O vacancy in the near-interface region of crystalline monoclinic ZrO2(001) on amorphous SiO2, 3.5 Å into the monoclinic ZrO2 from interface 2, at a site bonded to 3 Zr | HSE (remark: one site in one model; the defect moves or rebonds away from this site; a nearby site is lower; a lower state of another sort isn't counted; this method missed its lab check; includes rebonding) | vertical level above valence band of monoclinic ZrO2 (charge +2 to +1): 4.83 eV | vertical level above valence band of monoclinic ZrO2 (charge +1 to +2): 2.32 eV | mass-weighted displacement ΔQ between the charge states (+2/+1): 10.3 amu^½ Å